Calculations on the (110) surface of C4H7InO5 in Cmcm (ending in H over 2 H, C, CH, HO2 and C, from the bulk band edges) with r²SCAN+rVV10 yield an electron affinity (EA) of 1.3 eV.